{"formula": "Pb4SnSe5", "sg": "I4/mmm", "case": "-0.8% biaxial strain in the (001) plane", "xc": "DFT-PBEsol", "E_strain [meV atom⁻¹]": 1.736, "average in-plane stress (σ_xx + σ_yy)/2 (tensile > 0) [GPa]": -1.225}
{"formula": "Mg6CdZnO8", "sg": "P4/mmm", "case": "+1% uniaxial strain along [001]", "xc": "DFT-PBEsol", "E_strain [meV atom⁻¹]": 0.591, "σ (uniaxial, tension positive) [GPa]": 2.038}
{"formula": "ScLuO3", "sg": "P3m1", "case": "-1% uniaxial strain along [1-100]", "xc": "DFT-PBEsol", "E_strain [meV atom⁻¹]": 0.063, "σ (uniaxial, tension positive) [GPa]": -0.252}
{"formula": "cuprite Cu2O", "case": "+4.5% uniaxial strain along [110], other dimensions held", "xc": "DFT-PBE", "E_strain [meV atom⁻¹]": 9.660, "σ (uniaxial, tension positive) [GPa]": 4.912}
{"formula": "3C-SiC", "sg": "F-43m", "case": "-1.2% uniaxial strain along [001]", "xc": "DFT (LDA)", "E_strain [meV atom⁻¹]": 1.540, "σ (uniaxial, tension positive) [GPa]": -3.861}
{"formula": "MgCu2", "sg": "Fd-3m", "case": "-1.5% biaxial strain in the (111) plane", "xc": "EAM (force field)", "E_strain [meV atom⁻¹]": 3.753, "average in-plane stress (σ_xx + σ_yy)/2 (tensile > 0) [GPa]": -2.708}
{"formula": "Ba4GaTaO8", "sg": "C2/m", "case": "+2.4% uniaxial strain along [100]", "xc": "DFT-PBE", "E_strain [meV atom⁻¹]": 3.045, "σ (uniaxial, tension positive) [GPa]": 2.524}
{"formula": "greenockite (CdS)", "case": "+1.5% biaxial strain in the (0001) plane", "xc": "DFT-PBE", "E_strain [meV atom⁻¹]": 3.238, "average in-plane stress (σ_xx + σ_yy)/2 (tensile > 0) [GPa]": 1.280}